HSE06 gives diffusion of interstitial Co in bulk 2H-MoS2 (1+ charge state, unpaired electrons: 2) (remark: this method missed its lab check) a migration energy barrier E_m within the (0 0 1) plane of 0.37 eV.

HSE06 predicts that diffusion of interstitial Sb in tetragonal O3SrTi (5+ charge state) has an E_mig for 3D diffusion of 3.79 eV.

RPA+ on HSE06's orbitals predicts that diffusion of interstitial S in α-quartz GeO2 (neutral charge state) (remark: this method missed its lab check) has a diffusion barrier along [0 0 1] of 1.00 eV.

r2SCAN on a learned potential's paths gives O vacancy diffusion in ordered Hf0.5Ti0.5O2 [P-1, No. 2] (ion charge: -2, path: the easiest) an activation barrier for hopping of 0.59 eV.

RPA+ on HSE06's orbitals predicts that diffusion of interstitial Br in β-N4Si3 (1+ charge state) (remark: this method missed its lab check) has a diffusion barrier along [0 0 1] of 0.31 eV.

r2SCAN predicts that the Cl–vacancy pair moving on the Se sublattice in SeZn (3+ charge state) (remark: The guest and the vacancy have formal charges of one sign, so they may repel, and be kept together only by the definition; this method missed its lab check) has a barrier to long-range migration in 3D of 1.48 eV.

HSE06 gives the N–vacancy pair moving on the O sublattice in monoclinic O2Zr (1+ charge state) a 2D migration barrier in the (1 0 0) plane of 2.17 eV and a peak energy of the highest guest-atom jump of 2.17 eV.

r2SCAN gives Au migration by the vacancy mechanism in Co [P63/mmc] (hcp, on Co's site, paired with a vacancy of Co) (remark: In r2SCAN this host's supercell distorts by itself, as its close-packed layers shift by about 0.02 Å into pairs, which gains about 0.3 eV) an E_mig for 3D diffusion of 0.93 eV, a peak energy of the highest guest-atom jump of 0.69 eV and a Q_d of 2.42 eV.

HSE06 on a learned potential's paths predicts that O vacancy diffusion in Ba2HfO4 [Pbam, No. 55] (ion charge: -2, path: the easiest) has an activation barrier for hopping of 0.34 eV.

RPA+ on HSE06's orbitals gives diffusion of interstitial Ti in GaN (2+ charge state, unpaired electrons: 2) (remark: If the spin changes on the way, to 0 unpaired electrons, the barrier in r2SCAN could be as low as 1.26 eV; If the spin changes on the way, to 0 unpaired electrons, the barrier in HSE06 could be as low as 1.52 eV; this method missed its lab check) a migration energy barrier E_m within the (0 0 1) plane of 2.18 eV.

r2SCAN predicts that diffusion of interstitial vanadium in GaP (neutral charge state, unpaired electrons: 5) has an E_mig for 3D diffusion of 0.91 eV.

r2SCAN gives Ta migration by the interstitial mechanism in ZnTe (zinc-blende, charge +1, unpaired electrons: 2) (remark: The search reached its limit of time before it had tried every likely hop, so a lower path is likelier than usual; this method missed its lab check) a barrier to long-range migration in 3D of 1.34 eV.